First-principles data

Compound; Symmetry; System; Method; Remark; Principal ¹¹⁵In hyperfine coupling constant of smallest magnitude [MHz]; A(¹¹⁵In) principal value (second largest in magnitude) [MHz]; ¹¹⁵In HFC tensor principal value of greatest magnitude [MHz]
bixbyite In2O3; -; Fe on the In site (FeIn), charge +2, spin 3/2, on the In site with 6 O at a mean 2.18 Å, about S6 symmetry, nucleus: In with 6 O at 2.17 to 2.23 Å, 5.07 Å from the atom with the most spin, mean of 6 alike; HSE06; the isotropic part lacks core polarization; 1.04; 1.10; 1.45
InGaZnO4; P2/m; Si on the Ga site neighboring a Zn-on-Ga antisite (SiGa–ZnGa), Ga and Zn ordered in rows, charge +1, spin 1/2, about C1 symmetry, nucleus: In with 6 O at 2.16 to 2.23 Å, 4.63 Å from the atom with the most spin; HSE06; the isotropic part lacks core polarization; -15.9; -17.1; -17.2